Q: What does r2SCAN+rVV10 give for rhombohedral Li6Sb3Y (space group #166)?
A: The volume is 19.6 Å³ per atom.

Task: estimate the r2SCAN+U result for triclinic Mn2O6OsV (space group #1).
Answer: volume 11.0 Å³ per atom